Relaxed structures from a DFT study of interstitial H near the interface of Si2N2O on Si(001)

They can include metastable forms and reference structures, such as a clean host or a free molecule. Learned potentials proposed many of the starting structures, and made any amorphous part.

A periodic cell (H9N50O25Si161, net moment 1 μB), relaxed in r2SCAN:
245
Lattice="11.5491 0 0 0 11.5491 0 -0.0578 0.2343 28.0609" pbc="T T T"
O 7.351 7.483 0.106
N 11.318 0.229 0.169
N 3.493 3.325 0.351
Si 9.485 3.911 0.728
Si 6.532 11.478 0.677
Si 1.376 0.322 0.899
Si 5.093 3.694 0.919
Si 5.888 7.627 0.88
Si 1.353 7.761 0.917
Si 9.693 0.095 0.993
Si 10.472 7.804 0.994
Si 2.073 4.017 1.147
Si 1.894 9.802 2.04
Si 5.812 1.807 2.099
Si 9.62 5.869 2.081
Si 5.956 9.644 2.102
Si 5.587 5.701 2.186
Si 9.524 2.062 2.25
Si 9.751 9.67 2.254
Si 1.669 2.079 2.412
Si 1.92 5.976 2.368
Si 7.643 5.813 3.444
Si 3.896 9.758 3.376
Si 3.807 1.92 3.482
Si 7.621 1.989 3.586
Si 11.471 5.775 3.598
Si 7.782 9.619 3.57
Si 0.089 9.745 3.616
Si 11.358 2.039 3.74
Si 3.827 5.928 3.689
Si 3.831 0.047 4.882
Si 3.834 3.882 4.87
Si 7.671 3.938 4.894
Si 7.682 7.704 4.912
Si 11.534 7.765 4.919
Si 3.87 7.898 4.913
Si 7.699 11.583 4.909
Si 11.514 0.075 5.012
Si 11.477 3.946 5.046
Si 5.746 3.939 6.249
Si 1.93 0.075 6.293
Si 5.76 0.064 6.255
Si 1.93 3.898 6.269
Si 9.543 3.936 6.334
Si 1.929 7.788 6.268
Si 5.771 7.804 6.3
Si 9.605 7.752 6.294
Si 9.58 11.598 6.332
Si 1.928 2 7.648
Si 5.767 2.011 7.607
Si 1.944 5.832 7.606
Si 5.741 5.845 7.633
Si 1.907 9.702 7.648
Si 9.588 1.997 7.663
Si 9.591 5.844 7.682
Si 5.767 9.725 7.66
Si 9.581 9.677 7.676
Si -0.012 2.006 8.994
Si 3.854 2.026 8.991
Si 7.665 2.01 9.012
Si 0.016 5.809 8.974
Si 3.828 5.821 9.01
Si 7.657 5.836 9.022
Si -0.013 9.697 9.011
Si 3.837 9.718 9.016
Si 7.666 9.723 9.048
Si 0.016 7.731 10.316
Si 3.835 7.758 10.328
Si -0.005 0.097 10.359
Si 3.846 0.128 10.362
Si 7.671 0.12 10.403
Si 0.007 3.909 10.391
Si 3.826 3.909 10.413
Si 7.675 3.908 10.41
Si 7.656 7.767 10.355
Si 9.628 7.731 11.631
Si 9.627 0.111 11.719
Si 1.924 0.172 11.717
Si 5.732 7.728 11.702
Si 1.927 7.765 11.689
Si 5.74 0.133 11.762
Si 1.904 3.907 11.806
Si 5.746 3.887 11.781
Si 9.629 3.902 11.754
Si 9.643 9.658 12.938
Si 1.918 9.751 12.948
Si 5.707 9.681 12.979
Si 5.763 5.819 13.108
Si 1.936 5.878 13.108
Si 9.598 5.864 13.057
Si 5.735 2.016 13.242
Si 9.68 1.992 13.164
Si 1.901 2.006 13.252
Si 7.683 9.54 14.192
Si 3.787 9.704 14.337
Si 0.015 9.824 14.278
Si 11.515 5.992 14.397
Si 7.754 1.961 14.51
Si 3.866 5.811 14.5
Si 7.696 5.781 14.463
Si -0.015 2.046 14.692
Si 3.804 2.007 14.698
Si 7.723 11.388 15.554
Si 3.792 7.81 15.717
Si 7.62 7.752 15.726
Si -0.001 8.001 15.673
Si 7.847 3.897 15.9
Si 0.027 4.186 15.856
Si 3.808 11.468 15.893
Si 11.459 11.496 15.936
Si 3.821 4.02 16.074
Si 5.892 10.698 16.797
Si 9.575 8.218 16.906
Si 1.877 7.869 17.083
Si 5.669 8.159 17.052
Si 5.908 3.692 17.196
Si 1.842 11.112 17.249
Si 9.394 11.113 17.16
Si 9.76 4.419 17.321
Si 1.828 4.655 17.321
O 9.289 1.006 17.996
N 1.707 6.311 18.042
N 1.955 9.458 18
N 9.108 9.591 18.058
N 6.093 2.2 18.245
H 10.094 3.356 18.297
O 5.324 7.271 18.445
O 1.558 3.521 18.51
Si 9.779 6.577 18.462
Si 6.23 0.511 18.626
N 1.935 0.667 18.617
N 6.308 4.694 18.621
H 4.593 10.407 18.752
N 8.268 7.149 19.099
Si 1.739 2.221 19.432
Si 5.507 5.973 19.426
Si 8.858 1.466 19.474
Si 6.647 3.268 19.492
Si 8.318 8.842 19.474
N 4.822 11.072 19.509
Si 1.117 6.549 19.686
N 11.024 7.043 19.656
Si 1.652 9.442 19.692
Si 3.249 0.348 19.751
N 7.486 0.484 19.852
H 7.931 6.67 19.929
O 6.824 9.382 19.942
N 3.395 2.021 20.014
N 8.245 3.018 19.958
N 4.119 5.127 20.018
O 0.077 9.653 20.028
O 10.117 1.158 20.445
N 2.108 7.908 20.357
N 2.512 10.617 20.632
Si 4.133 3.409 20.692
Si 10.849 8.397 20.73
O 5.726 3.109 20.839
N 1.337 5.307 20.788
O 6.278 6.462 20.84
Si 5.564 9.936 20.836
N 0.806 2.484 20.936
N 9.231 8.791 20.95
Si 2.994 5.463 21.252
N 4.723 8.558 21.464
Si 7.476 0.362 21.572
Si 10.841 2.061 21.589
Si 8.432 3.276 21.673
O 10.045 3.493 21.776
Si 1.331 3.898 21.796
Si 3.059 8.113 21.834
N 3.05 3.868 21.883
N 5.969 11.199 21.931
H 7.7 4.455 22.113
Si 5.907 7.411 22.13
O -0.018 8.207 22.197
Si 2.398 10.766 22.31
N 8.664 10.982 22.335
N 8.022 1.782 22.476
N 3.043 6.567 22.533
Si 8.678 9.299 22.484
O 3.582 0.19 22.724
N 7.137 8.505 22.729
O 1.047 11.413 22.852
N 2.595 9.252 23.011
Si 5.101 0.348 23.22
N 10.732 1.416 23.208
Si 9.112 0.719 23.41
N 5.138 2.054 23.372
H 6.019 2.546 23.448
N 0.786 4.255 23.433
N 5.373 6.364 23.476
H 6.755 8.847 23.613
Si 11.092 8.082 23.756
Si 0.79 1.083 23.898
O 7.933 6.082 23.863
N 10.521 6.506 23.937
N 9.723 9.136 23.911
N 2.172 2.127 23.96
Si 3.762 5.965 24.01
Si 3.843 2.605 24.314
Si 11.301 5.102 24.419
N 3.47 4.311 24.455
Si 6.521 5.958 24.627
Si 1.859 3.683 24.689
Si 2.189 9.358 24.671
Si 9.197 5.949 24.823
N 5.4 11.356 24.797
N 0.868 8.22 24.86
N 8.501 11.571 24.901
N 9.855 4.358 25.01
H 1.786 10.704 24.95
H 5.21 10.409 25.1
O 6.554 4.453 25.218
Si 9.187 10.04 25.284
N 3.204 6.795 25.411
O 0.548 0.703 25.453
O 6.421 7.101 25.786
O 3.448 9.302 25.761
N 0.683 5.513 25.855
Si 1.506 6.978 25.883
N 4.108 2.058 25.967
Si 5.406 0.964 26.074
N 6.846 1.949 26.137
O 8.053 9.188 26.092
O 8.906 6.689 26.24
N 9.781 1.742 26.314
N 1.611 3.22 26.346
O 10.393 10.493 26.282
Si 8.245 0.983 26.375
Si 9.745 3.438 26.446
Si 10.962 0.48 26.552
Si 6.863 3.614 26.603
Si 7.687 7.705 26.611
Si 3.543 7.943 26.67
Si 2.927 2.419 27.154
Si 0.788 4.412 27.268
N 8.354 3.88 27.365
N 1.981 7.661 27.398
O 5.445 11.635 27.449
O 5.757 4.232 27.563
H 10.011 8.188 27.642
N 10.771 3.995 27.688
O 4.714 8.019 27.739
O 2.399 0.994 27.786
N 8.134 0.286 28

A periodic cell (H9N50O25Si161, charge -1), relaxed in r2SCAN:
245
Lattice="11.5491 0 0 0 11.5491 0 -0.0578 0.2343 28.0609" pbc="T T T"
O 7.363 7.471 0.115
N 11.331 0.226 0.181
N 3.505 3.34 0.365
Si 9.498 3.908 0.718
Si 6.538 11.483 0.682
Si 1.385 0.335 0.9
Si 5.105 3.701 0.924
Si 5.892 7.631 0.863
Si 1.37 7.768 0.901
Si 9.703 0.095 0.993
Si 10.48 7.806 0.99
Si 2.075 4.025 1.142
Si 1.896 9.806 2.039
Si 5.809 1.808 2.107
Si 9.617 5.869 2.074
Si 5.956 9.642 2.099
Si 5.577 5.712 2.184
Si 9.522 2.061 2.251
Si 9.752 9.669 2.252
Si 1.667 2.089 2.414
Si 1.914 5.982 2.364
Si 7.635 5.811 3.441
Si 3.891 9.752 3.378
Si 3.801 1.914 3.484
Si 7.617 1.985 3.589
Si 11.463 5.773 3.595
Si 7.778 9.612 3.568
Si 0.086 9.743 3.614
Si 11.352 2.039 3.74
Si 3.817 5.925 3.688
Si 3.814 0.041 4.883
Si 3.818 3.877 4.866
Si 7.653 3.933 4.89
Si 7.666 7.699 4.909
Si 11.517 7.762 4.914
Si 3.852 7.892 4.914
Si 7.683 11.576 4.907
Si 11.496 0.071 5.009
Si 11.458 3.944 5.044
Si 5.726 3.932 6.246
Si 1.908 0.066 6.291
Si 5.741 0.054 6.253
Si 1.909 3.888 6.263
Si 9.519 3.928 6.328
Si 9.584 7.744 6.292
Si 1.906 7.78 6.267
Si 5.752 7.796 6.298
Si 9.559 11.588 6.33
Si 1.898 1.991 7.646
Si 5.738 2.003 7.605
Si 1.91 5.82 7.601
Si 5.709 5.835 7.634
Si 9.554 1.989 7.659
Si 9.554 5.832 7.677
Si 1.874 9.692 7.65
Si 5.74 9.717 7.662
Si 9.551 9.669 7.68
Si 3.821 2.015 8.988
Si 7.631 1.999 9.012
Si 11.501 1.992 8.987
Si 3.789 5.809 9.002
Si 7.622 5.827 9.024
Si 11.523 5.789 8.962
Si 3.803 9.707 9.015
Si 11.503 9.682 9.013
Si 7.633 9.713 9.053
Si 3.785 7.743 10.32
Si 11.51 7.704 10.302
Si 3.805 0.117 10.362
Si 7.63 0.111 10.407
Si 11.498 0.086 10.354
Si 3.78 3.9 10.406
Si 7.629 3.896 10.41
Si 11.504 3.894 10.382
Si 7.612 7.755 10.357
Si 9.582 7.726 11.635
Si 9.585 0.098 11.726
Si 1.876 0.151 11.714
Si 1.867 7.735 11.67
Si 5.678 7.713 11.694
Si 5.694 0.117 11.77
Si 1.85 3.886 11.796
Si 5.694 3.878 11.781
Si 9.58 3.887 11.759
Si 1.827 9.714 12.921
Si 5.647 9.657 12.973
Si 9.59 9.651 12.952
Si 5.716 5.809 13.111
Si 1.892 5.853 13.1
Si 9.548 5.856 13.055
Si 1.832 1.993 13.245
Si 5.676 2.01 13.241
Si 9.626 1.976 13.174
Si 7.62 9.547 14.193
Si 3.694 9.658 14.284
Si 11.501 9.845 14.301
Si 11.472 5.979 14.383
Si 7.689 1.941 14.502
Si 3.818 5.771 14.505
Si 7.65 5.793 14.467
Si 3.73 1.981 14.678
Si 11.475 2.005 14.705
Si 7.518 11.377 15.554
Si 3.742 7.781 15.695
Si 7.575 7.768 15.736
Si 11.503 7.989 15.654
Si -0.006 4.173 15.839
Si 3.609 11.418 15.806
Si 7.818 3.895 15.879
Si 11.27 11.482 16
Si 3.809 3.972 16.094
Si 5.61 10.74 16.794
Si 9.55 8.218 16.915
Si 5.604 8.203 17.035
Si 1.829 7.862 17.065
Si 5.932 3.639 17.231
Si 1.719 11.108 17.237
Si 9.736 4.418 17.31
Si 1.794 4.629 17.323
Si 9.099 11.174 17.286
N 1.685 6.295 18.017
N 1.874 9.443 17.963
H 7.612 11.324 17.968
O 9.436 1.069 18.096
N 9.115 9.542 18.07
N 6.2 2.172 18.245
H 10.069 3.347 18.265
O 5.327 7.268 18.412
O 1.483 3.501 18.499
Si 9.779 6.573 18.458
N 1.959 0.66 18.579
N 6.326 4.674 18.625
Si 6.293 0.431 18.655
N 8.279 7.118 19.132
Si 1.742 2.193 19.417
Si 5.526 5.977 19.402
Si 6.693 3.245 19.513
Si 8.316 8.822 19.488
Si 8.893 1.492 19.559
N 11.04 7.056 19.637
N 4.929 11.214 19.598
Si 3.38 0.341 19.662
Si 1.133 6.56 19.673
Si 1.677 9.462 19.672
N 3.395 2.053 19.942
O 6.85 9.403 19.936
N 7.513 0.575 19.985
N 8.294 3.071 20.026
N 4.126 5.138 19.978
H 7.972 6.631 19.968
O 0.109 9.668 20.06
N 2.135 7.914 20.324
O 10.142 1.177 20.544
Si 4.144 3.413 20.641
N 2.561 10.64 20.58
Si 10.866 8.405 20.722
O 5.731 3.116 20.838
N 1.363 5.321 20.782
O 6.272 6.475 20.828
Si 5.548 10.033 20.753
N 0.833 2.493 20.956
N 9.249 8.792 20.957
Si 3.027 5.477 21.23
N 4.754 8.604 21.438
Si 10.881 2.09 21.65
Si 7.509 0.375 21.657
Si 8.462 3.289 21.743
Si 1.372 3.91 21.78
Si 3.102 8.137 21.791
O 10.078 3.517 21.861
N 3.089 3.881 21.868
N 6.054 11.127 22.03
Si 5.927 7.459 22.101
H 7.713 4.454 22.192
O -0.004 8.178 22.188
Si 2.438 10.79 22.252
N 8.734 10.995 22.381
N 3.081 6.587 22.508
Si 8.703 9.309 22.489
N 8.063 1.801 22.575
N 7.188 8.482 22.749
O 3.623 11.733 22.729
O 1.094 11.435 22.835
N 2.597 9.266 22.965
Si 5.14 0.316 23.233
N 10.785 1.436 23.272
N 5.193 2.028 23.406
H 6.076 2.521 23.418
N 0.836 4.271 23.44
Si 9.166 0.729 23.45
N 5.4 6.394 23.471
H 6.774 8.86 23.603
Si 11.112 8.07 23.744
Si 0.842 1.075 23.912
O 7.962 6.07 23.883
N 10.544 6.494 23.946
N 9.753 9.123 23.927
N 2.225 2.121 23.976
Si 3.792 5.977 23.983
Si 3.898 2.611 24.309
N 3.517 4.317 24.444
Si 11.332 5.097 24.423
Si 6.538 5.968 24.618
Si 2.208 9.36 24.62
Si 1.912 3.677 24.668
Si 9.226 5.939 24.836
N 0.897 8.216 24.839
N 5.398 11.348 24.836
H 1.797 10.693 24.938
N 8.534 11.557 24.936
N 9.888 4.346 25.021
H 5.198 10.406 25.143
O 6.559 4.463 25.229
Si 9.224 10.025 25.294
N 3.219 6.781 25.409
O 0.597 0.704 25.481
O 3.47 9.295 25.719
O 6.445 7.1 25.795
N 0.669 5.544 25.885
Si 1.522 6.986 25.872
N 4.14 2.084 25.985
Si 5.419 0.97 26.081
O 8.098 9.179 26.126
N 6.868 1.946 26.16
N 9.802 1.731 26.339
N 1.641 3.25 26.338
O 8.931 6.672 26.26
O 10.434 10.479 26.297
Si 8.263 0.973 26.385
Si 9.772 3.427 26.448
Si 10.99 0.47 26.553
Si 6.881 3.617 26.6
Si 7.714 7.694 26.617
Si 3.562 7.948 26.64
Si 2.946 2.439 27.15
Si 0.8 4.427 27.258
N 8.377 3.879 27.364
N 2.001 7.68 27.389
O 5.444 11.652 27.471
O 5.792 4.235 27.585
H 10.02 8.187 27.641
N 10.795 3.979 27.702
O 4.725 8.036 27.725
O 2.41 1.02 27.798
N 8.141 0.281 28.019

A periodic cell (H9N50O25Si161, charge +1), relaxed in r2SCAN:
245
Lattice="11.5491 0 0 0 11.5491 0 -0.0578 0.2343 28.0609" pbc="T T T"
O 7.357 7.469 0.111
N 11.327 0.234 0.175
N 3.501 3.334 0.362
Si 9.491 3.913 0.72
Si 6.537 11.483 0.678
Si 1.384 0.333 0.898
Si 5.102 3.702 0.921
Si 5.892 7.629 0.87
Si 1.364 7.768 0.91
Si 9.702 0.099 0.993
Si 10.477 7.807 0.99
Si 2.075 4.024 1.144
Si 1.898 9.807 2.039
Si 5.814 1.811 2.103
Si 9.62 5.871 2.078
Si 5.962 9.643 2.1
Si 5.583 5.709 2.187
Si 9.525 2.065 2.251
Si 9.756 9.672 2.251
Si 1.671 2.087 2.414
Si 1.92 5.982 2.366
Si 7.642 5.814 3.445
Si 3.897 9.756 3.375
Si 3.807 1.917 3.481
Si 7.623 1.99 3.589
Si 11.47 5.775 3.596
Si 7.785 9.616 3.568
Si 0.092 9.746 3.614
Si 11.358 2.042 3.741
Si 3.824 5.928 3.69
Si 3.827 0.044 4.879
Si 3.831 3.88 4.865
Si 7.669 3.937 4.894
Si 7.679 7.703 4.91
Si 11.53 7.764 4.913
Si 3.864 7.896 4.911
Si 7.696 11.58 4.906
Si 11.509 0.074 5.008
Si 11.473 3.947 5.046
Si 5.754 0.06 6.25
Si 5.74 3.937 6.245
Si 1.924 0.07 6.288
Si 1.926 3.893 6.265
Si 9.539 3.935 6.335
Si 9.601 7.748 6.293
Si 1.922 7.784 6.266
Si 5.765 7.802 6.295
Si 9.575 11.593 6.329
Si 1.919 1.994 7.643
Si 5.758 2.008 7.601
Si 1.936 5.825 7.602
Si 5.731 5.842 7.632
Si 1.895 9.697 7.648
Si 9.577 1.992 7.659
Si 9.584 5.841 7.686
Si 5.759 9.724 7.658
Si 9.573 9.674 7.679
Si 3.843 2.021 8.984
Si 7.652 2.004 9.005
Si 11.527 1.996 8.986
Si 0.011 5.801 8.974
Si 3.817 5.817 9.005
Si 7.645 5.833 9.02
Si 3.825 9.713 9.012
Si 7.654 9.719 9.048
Si 11.527 9.69 9.012
Si 0.007 7.723 10.315
Si 3.819 7.753 10.324
Si -0.02 0.091 10.356
Si 3.832 0.125 10.357
Si 7.656 0.116 10.399
Si -0.013 3.896 10.382
Si 3.809 3.903 10.405
Si 7.656 3.9 10.402
Si 7.64 7.762 10.351
Si 9.613 7.72 11.623
Si 9.611 0.104 11.717
Si 1.911 0.168 11.717
Si 9.607 3.889 11.748
Si 5.714 7.715 11.698
Si 1.918 7.763 11.695
Si 5.722 0.125 11.763
Si 1.882 3.899 11.797
Si 5.726 3.881 11.776
Si 9.639 9.648 12.927
Si 9.573 5.852 13.046
Si 5.701 9.669 12.971
Si 1.905 9.752 12.957
Si 5.741 5.807 13.108
Si 1.907 5.866 13.101
Si 1.873 2.004 13.249
Si 5.712 2.012 13.238
Si 9.652 1.981 13.165
Si 7.679 9.514 14.177
Si 3.786 9.689 14.343
Si -0.004 9.827 14.282
Si 11.485 5.989 14.383
Si 7.722 1.943 14.507
Si 3.836 5.782 14.488
Si 7.677 5.754 14.455
Si 3.778 2.016 14.685
Si 11.504 2.048 14.686
Si 7.647 11.357 15.543
Si 7.612 7.722 15.718
Si 3.742 7.774 15.703
Si -0.033 7.994 15.662
Si -0.005 4.193 15.848
Si 7.826 3.877 15.904
Si 3.701 11.488 15.897
Si 11.396 11.505 15.934
Si 3.794 4.008 16.093
Si 5.724 10.55 16.639
Si 9.552 8.214 16.914
Si 5.633 8.075 17.016
Si 1.833 7.864 17.084
Si 5.894 3.693 17.218
Si 9.329 11.118 17.169
Si 9.739 4.415 17.328
Si 1.786 4.649 17.332
Si 1.762 11.105 17.273
H 6.619 11.168 17.838
O 9.229 0.995 18.021
N 1.677 6.307 18.034
N 1.891 9.449 17.979
N 9.081 9.589 18.048
N 6.101 2.205 18.267
H 10.081 3.335 18.28
O 5.308 7.266 18.434
O 1.483 3.511 18.496
Si 9.768 6.58 18.478
N 1.911 0.666 18.608
N 6.311 4.711 18.618
Si 6.15 0.621 18.908
N 8.257 7.153 19.104
Si 1.717 2.216 19.429
Si 5.495 5.982 19.435
Si 8.863 1.488 19.512
Si 6.665 3.305 19.513
Si 8.3 8.848 19.486
N 4.861 11.219 19.549
Si 3.301 0.349 19.697
Si 1.111 6.557 19.693
N 11.017 7.053 19.654
Si 1.656 9.452 19.688
H 7.919 6.675 19.935
O 6.816 9.414 19.905
N 7.502 0.534 19.952
N 3.375 2.053 19.952
N 8.256 3.048 19.987
N 4.105 5.136 19.996
O 0.08 9.664 20.033
N 2.109 7.911 20.34
O 10.136 1.177 20.453
N 2.538 10.625 20.597
Si 4.116 3.415 20.665
Si 10.845 8.412 20.731
Si 5.519 10.006 20.749
O 5.714 3.125 20.832
N 1.337 5.313 20.789
O 6.269 6.477 20.833
N 0.812 2.491 20.947
N 9.225 8.806 20.949
Si 2.997 5.473 21.248
N 4.731 8.589 21.421
Si 10.854 2.07 21.612
Si 7.494 0.353 21.658
Si 8.44 3.28 21.717
O 10.053 3.5 21.804
Si 1.341 3.904 21.799
Si 3.078 8.131 21.81
N 3.059 3.877 21.876
N 6.01 11.147 21.982
H 7.693 4.452 22.148
Si 5.909 7.451 22.118
O -0.022 8.207 22.192
Si 2.419 10.783 22.276
N 8.716 10.987 22.366
N 8.046 1.787 22.529
N 3.06 6.584 22.518
Si 8.687 9.301 22.499
O 3.603 0.205 22.692
N 7.161 8.494 22.742
O 1.071 11.429 22.833
N 2.602 9.267 22.985
Si 5.113 0.334 23.223
N 10.759 1.425 23.23
Si 9.15 0.724 23.445
N 5.164 2.045 23.379
N 0.805 4.26 23.44
H 6.051 2.524 23.471
N 5.383 6.391 23.469
H 6.776 8.831 23.627
Si 11.1 8.078 23.756
Si 0.821 1.081 23.902
O 7.945 6.073 23.865
N 10.532 6.501 23.936
N 9.733 9.126 23.926
N 2.201 2.127 23.965
Si 3.775 5.977 24
Si 3.873 2.612 24.311
N 3.492 4.319 24.444
Si 11.315 5.103 24.426
Si 6.527 5.968 24.619
Si 2.201 9.364 24.646
Si 1.886 3.682 24.681
Si 9.208 5.946 24.824
N 0.884 8.223 24.846
N 5.388 11.357 24.811
H 1.796 10.707 24.936
N 8.517 11.564 24.922
N 9.869 4.354 25.013
H 5.212 10.408 25.116
O 6.551 4.463 25.219
Si 9.205 10.033 25.299
N 3.211 6.794 25.41
O 0.569 0.707 25.461
O 3.458 9.304 25.741
O 6.433 7.108 25.784
N 0.677 5.532 25.87
Si 1.514 6.986 25.879
N 4.127 2.077 25.975
Si 5.412 0.969 26.077
N 6.857 1.951 26.145
O 8.073 9.188 26.118
O 8.917 6.683 26.244
N 9.793 1.74 26.322
N 1.628 3.238 26.343
O 10.416 10.489 26.292
Si 8.254 0.983 26.384
Si 9.758 3.436 26.446
Si 10.978 0.478 26.553
Si 6.87 3.62 26.599
Si 7.699 7.7 26.615
Si 3.553 7.951 26.657
Si 2.94 2.433 27.153
Si 0.794 4.422 27.264
N 8.365 3.881 27.364
N 1.99 7.675 27.394
O 5.448 11.644 27.458
O 5.775 4.239 27.573
H 10.018 8.184 27.639
N 10.782 3.99 27.694
O 4.719 8.03 27.734
O 2.409 1.01 27.792
N 8.14 0.289 28.013

A periodic cell (H9N50O25Si161, charge -1), relaxed in r2SCAN:
245
Lattice="11.5491 0 0 0 11.5491 0 -0.0578 0.2343 28.0609" pbc="T T T"
O 7.365 7.495 0.11
N 11.324 0.223 0.184
N 3.504 3.321 0.367
Si 9.497 3.915 0.726
Si 6.54 11.486 0.691
Si 1.377 0.328 0.903
Si 5.1 3.695 0.93
Si 5.897 7.634 0.866
Si 1.368 7.763 0.906
Si 9.698 0.095 0.992
Si 10.479 7.809 0.996
Si 2.077 4.017 1.14
Si 1.894 9.802 2.043
Si 5.815 1.811 2.118
Si 9.621 5.873 2.083
Si 5.959 9.643 2.107
Si 5.583 5.712 2.187
Si 9.523 2.063 2.254
Si 9.753 9.672 2.258
Si 1.668 2.085 2.416
Si 1.918 5.976 2.366
Si 7.64 5.815 3.448
Si 3.891 9.755 3.38
Si 3.802 1.917 3.488
Si 7.624 1.991 3.599
Si 11.469 5.775 3.601
Si 7.782 9.616 3.575
Si 0.088 9.745 3.621
Si 11.355 2.042 3.745
Si 3.821 5.93 3.689
Si 3.817 0.043 4.884
Si 3.823 3.882 4.868
Si 7.663 3.94 4.9
Si 7.673 7.703 4.917
Si 11.524 7.764 4.921
Si 3.855 7.896 4.916
Si 7.69 11.58 4.913
Si 11.502 0.074 5.014
Si 11.466 3.947 5.051
Si 5.731 3.939 6.248
Si 1.915 0.071 6.296
Si 5.744 0.059 6.252
Si 1.918 3.896 6.271
Si 9.531 3.937 6.341
Si 9.593 7.748 6.301
Si 1.914 7.785 6.275
Si 5.755 7.803 6.299
Si 9.568 11.594 6.337
Si 5.742 2.007 7.6
Si 1.925 5.827 7.614
Si 5.717 5.844 7.634
Si 1.908 1.997 7.65
Si 9.565 1.995 7.666
Si 9.571 5.84 7.694
Si 1.884 9.699 7.658
Si 5.745 9.725 7.662
Si 9.561 9.675 7.687
Si 3.832 2.022 8.991
Si 7.632 2.002 9.004
Si 11.514 2.001 8.995
Si -0.005 5.802 8.983
Si 3.807 5.82 9.015
Si 7.628 5.836 9.025
Si 3.813 9.717 9.022
Si 11.514 9.691 9.022
Si 7.637 9.721 9.053
Si -0.014 7.723 10.323
Si 3.807 7.757 10.334
Si 3.818 0.128 10.368
Si 7.633 0.12 10.403
Si 11.512 0.095 10.364
Si 3.799 3.904 10.412
Si 7.625 3.897 10.398
Si 11.523 3.899 10.396
Si 7.618 7.766 10.357
Si 9.588 7.732 11.629
Si 9.586 0.108 11.718
Si 1.893 0.165 11.725
Si 9.572 3.887 11.736
Si 5.699 7.728 11.715
Si 1.898 7.76 11.696
Si 5.706 0.128 11.778
Si 1.878 3.897 11.809
Si 5.708 3.881 11.795
Si 9.596 9.661 12.941
Si 9.526 5.847 13.026
Si 1.887 9.744 12.956
Si 5.671 9.678 12.996
Si 5.716 5.815 13.12
Si 1.905 5.867 13.109
Si 9.619 1.989 13.16
Si 1.869 2.002 13.261
Si 5.689 2.011 13.262
Si 7.647 9.552 14.214
Si 11.445 5.964 14.333
Si -0.029 9.834 14.268
Si 3.75 9.694 14.35
Si 7.707 1.951 14.527
Si 3.827 5.803 14.524
Si 7.649 5.793 14.468
Si 3.76 1.973 14.725
Si 11.477 2.057 14.663
Si 11.449 7.957 15.585
Si 7.623 11.382 15.598
Si 3.726 7.804 15.739
Si 7.557 7.761 15.747
Si -0.033 4.195 15.83
Si 7.808 3.909 15.901
Si 3.739 11.425 15.935
Si 11.397 11.529 15.906
Si 3.785 3.996 16.097
Si 9.53 8.225 16.9
Si 5.809 10.703 16.904
Si 1.728 7.846 17.01
Si 5.601 8.198 17.076
Si 9.349 11.147 17.149
Si 5.893 3.681 17.23
Si 9.721 4.453 17.324
Si 1.759 4.635 17.321
Si 1.726 11.075 17.252
N 1.575 9.407 17.819
O 9.292 1.027 18.003
N 1.629 6.29 18.001
N 9.102 9.617 18.024
N 6.112 2.208 18.253
H 10.057 3.365 18.265
O 5.337 7.262 18.43
O 1.436 3.48 18.465
Si 9.785 6.624 18.494
N 1.94 0.638 18.594
N 6.311 4.702 18.625
Si 6.175 0.516 18.727
N 8.28 7.201 19.127
H 3.501 9.31 19.062
Si 1.714 2.188 19.403
Si 5.498 5.982 19.425
Si 8.861 1.468 19.493
Si 6.65 3.275 19.507
Si 8.334 8.902 19.484
N 11.042 7.086 19.644
Si 2.029 9.392 19.569
N 4.905 11.298 19.631
Si 3.34 0.367 19.721
Si 1.117 6.551 19.684
N 7.517 0.487 19.88
N 3.367 2.087 19.926
H 7.918 6.725 19.948
N 8.25 3.029 19.974
N 4.099 5.146 19.988
O 6.832 9.401 19.957
O 0.372 9.635 20.052
N 2.166 7.802 20.372
O 10.131 1.173 20.453
Si 4.112 3.434 20.646
Si 10.982 8.5 20.683
Si 5.487 10.02 20.739
N 2.593 10.705 20.676
O 5.706 3.127 20.838
N 1.325 5.285 20.771
O 6.271 6.465 20.832
N 0.819 2.472 20.946
N 9.344 8.92 20.892
Si 2.982 5.498 21.231
N 4.741 8.59 21.474
Si 7.476 0.345 21.599
Si 10.856 2.068 21.599
Si 8.439 3.277 21.688
O 10.052 3.498 21.794
Si 1.355 3.891 21.781
Si 3.082 8.102 21.838
N 3.068 3.89 21.875
N 6.012 11.132 22.001
H 7.704 4.454 22.127
Si 5.932 7.457 22.105
O -0.008 8.181 22.19
Si 2.42 10.78 22.316
Si 8.74 9.313 22.445
N 8.695 10.998 22.358
N 8.029 1.787 22.497
N 3.053 6.556 22.553
N 7.242 8.445 22.709
O 1.059 11.405 22.889
O 3.594 11.664 22.94
N 2.564 9.237 22.995
N 10.748 1.433 23.227
Si 5.148 0.288 23.268
Si 9.131 0.734 23.413
N 5.173 2.006 23.401
H 6.037 2.527 23.374
N 0.814 4.263 23.439
N 5.397 6.392 23.477
H 6.912 8.737 23.631
Si 11.115 8.072 23.738
Si 0.806 1.084 23.904
O 7.956 6.057 23.889
N 9.762 9.144 23.905
N 2.191 2.126 23.965
Si 3.79 5.956 24.001
N 10.536 6.499 23.951
Si 3.87 2.583 24.299
Si 11.323 5.099 24.422
N 3.511 4.296 24.455
Si 6.532 5.965 24.624
Si 2.191 9.351 24.648
Si 1.897 3.678 24.67
Si 9.221 5.943 24.841
N 0.882 8.201 24.862
N 5.494 11.335 24.861
N 8.538 11.579 24.918
N 9.88 4.349 25.028
H 1.758 10.672 24.991
O 6.549 4.465 25.241
H 5.275 10.396 25.168
Si 9.221 10.041 25.27
N 3.223 6.763 25.43
O 0.565 0.731 25.475
O 3.465 9.288 25.736
O 6.445 7.106 25.796
N 0.673 5.527 25.882
Si 1.521 6.974 25.88
N 4.12 2.047 25.973
Si 5.425 0.966 26.09
O 8.092 9.187 26.097
N 6.863 1.956 26.174
N 1.637 3.236 26.343
O 8.929 6.683 26.262
O 10.416 10.489 26.295
Si 8.257 0.979 26.38
N 9.79 1.742 26.357
Si 9.764 3.436 26.457
Si 10.975 0.477 26.556
Si 6.877 3.624 26.611
Si 7.713 7.708 26.61
Si 3.559 7.939 26.651
Si 2.941 2.421 27.146
Si 0.8 4.417 27.259
N 8.372 3.894 27.376
N 1.998 7.667 27.4
O 5.433 11.666 27.494
O 5.784 4.237 27.593
H 10.018 8.194 27.647
N 10.791 3.986 27.71
O 4.72 8.032 27.739
O 2.402 1.007 27.802
N 8.137 0.278 28.018
